First-principles data

CsErSe2 (space group R-3m) by G0W0@r2SCAN (remark: 4f levels left out) -> G0W0-corrected r2SCAN minimum direct band gap 4.09 eV, minimum direct gap minus fundamental gap from G0W0 on top of r2SCAN 0.76 eV